First-principles data

GaInO4Zn (space group #10), Ag_Ga center, cation-ordered structure, lowest-energy configuration for each charge state by HSEsol (remark: not checked against measurements) => relaxation volume for q = -1, E_F at the VBM 8.0 Å³, trace of the relaxation volume tensor for q = -1, E_F at the CBM 4.4 Å³
gas-phase dissociation TaCl4(dmae) → TaCl3(dmae) + Cl, dmae: 2-dimethylaminoethoxo by ωB97M-V//ωB97X-D3(BJ) (remark: not checked against measurements) => BDE(0 K) 3.81 eV